Calculations on Al1 Cr1 La2 O6 (P4/mmm, #123) with DFT (r2SCAN) (remark: not the ground state) yield a largest single-site spin moment (m_max) of 2.441 Bohr magnetons. Calculations on Hf1 La2 Mg1 O6 (R3, #146) with DFT (r2SCAN) yield a formation energy of -3.71 eV atom⁻¹. With hybrid DFT (HSE06), we obtain for Hg2 Mg1 Se6 Zn3 (Pmm2, #25) a calculated VBM–CBM gap of 1.46 eV. Calculations on C10H10Br2CdN6O2 (P-1, #2) with rVV10 yield a formation energy of -0.32 eV atom⁻¹. With AM05, we obtain for La3 Mg1 O1 (Pm-3m, #221) (at 2 GPa) a calculated VBM–CBM gap of 0.00 eV. Calculations on Al1 In2 P3 (Cmcm, #63) with DFT (LDA) yield a calculated VBM–CBM gap of 0.00 eV. With HSE06+BSE, we obtain for Bi1 K1 O6 Sn2 (R3, #146) a reflectance (589 nm) of 15.99 % and a real refractive index (589 nm) of 2.333. Calculations on Li1 Rh1 Sn1 Ti1 (F-43m, #216) with DFT (r2SCAN) (remark: doubtful) yield a directionally averaged hole effective mass (harmonic mean) of 0.925 m₀.